Calculated properties

crystal  space group  method  remark  maximum zone-center phonon frequency (no LO-TO splitting) [cm⁻¹]
NbTi2C2N  I4mm, no. 107  PET-OMat-S (machine-learned potential)  without LO-TO splitting  643
Ga3Mn2Ti  Cmmm, no. 65  PBEsol  without LO-TO splitting  323
SnPd5Se2  I4/mmm, no. 139  rVV10  without LO-TO splitting  205
Ru3Ni  P-6m2  PBEsol  without LO-TO splitting  283
Au8Sb  I4/mmm, no. 139  SevenNet-l3i5 (machine-learned potential)  without LO-TO splitting  105
Sn4PSe3  I4/mmm  PBEsol  without LO-TO splitting  217
PdNb3S6  R-3, no. 148  PBEsol  without LO-TO splitting  375
YNiSiN  P4/nmm  MACE-MPA-0 (machine-learned potential)  without LO-TO splitting  669
Bi3ScS6  P21/m, no. 11  PET-OMAD-S+D3(BJ) (machine-learned potential)  without LO-TO splitting  323
ZnLa2Mg  Fm-3m, no. 225  PBEsol  without LO-TO splitting  209
Pd2LaMg  R-3m, no. 166  SevenNet-0 (machine-learned potential)  without LO-TO splitting  257
AlLa3O  Cmcm, no. 63  PBEsol  without LO-TO splitting  310
Ru2CoCuAl2  P4/mmm  SevenNet-0 (machine-learned potential)  without LO-TO splitting  358
Ga2InAs2Sb  Cm, no. 8  PET-OMat-S (machine-learned potential)  without LO-TO splitting  241
PtK2RbO4  I-4m2, no. 119  PBEsol  without LO-TO splitting  725
Mo2Ti3WC6  C2/m, no. 12  SevenNet-0 (machine-learned potential)  without LO-TO splitting  635